First-principles data

## silver gallium sulfide (P3m1, #156)
GGA-PBEsol results
electron effective mass m*: 0.29 mₑ

## ScRh2NiB (P4/mmm, #123)
r²SCAN results
volume: 13 Å³/atom

## Ta4MoWFe2 (P4/mmm, #123), 1:1 superlattice
LDA results
volume: 15 Å³/atom

## Al2SeS (Cmmm, #65), 1:1 superlattice
GGA-PBEsol results
remark: doubtful: the gap is so narrow that the bands may be inverted
harmonic mean of the directional hole effective masses: 0.229 mₑ

## TaNbAl6 (P4/mmm), 1 + 1 superlattice
LDA results
density of electronic states g(E) within roughly 0.4 eV on either side of the Fermi level: 0.179 states/eV per atom

## Rb2Zn2AsP (P-6m2, #187), 1:1 superlattice
r²SCAN results
transverse elastic wave velocity in the polycrystal: 2.536 km/s
elastic-constant Debye temperature T_D: 277.8 K

## Ge2AsP (Amm2), 1 + 1 superlattice
PET-OMat-S (machine-learned potential) results
volume: 20 Å³/atom

## Pd4Ag2AlGa (Pmmm, #47), 1:1 superlattice
SevenNet-l3i5 (machine-learned potential) results
compression modulus: 142 GPa

## CdTiGa2 (P4/mmm, #123)
rev-vdW-DF2 results
enthalpy of formation: -0.2 eV atom⁻¹

## Si2SnGe (P-4m2), 3 + 3 superlattice
r²SCAN results
crystal density: 4.254 g/cc
mean nearest-neighbor separation: 2.493 Å
unit-cell parameter a: 4.086 Å
lattice parameter c: 17.36 Å
mean nearest-neighbour (NN) distance of germanium for a coordination number of 4: 2.444 Å
mean nearest-neighbour (NN) distance of tin for a coordination number of 4: 2.566 Å

## Ba2CrWNi2As4 (C222, #21), 1:1 superlattice
SevenNet-0 (machine-learned potential) results
compression modulus: 60 GPa

## Ta4Nb2Mo3W3 (R-3m, #166), 2:2 superlattice
r2SCAN+SOC results
remark: doubtful: it includes the strain energy of another functional's geometry
enthalpy of formation: 0.0 eV atom⁻¹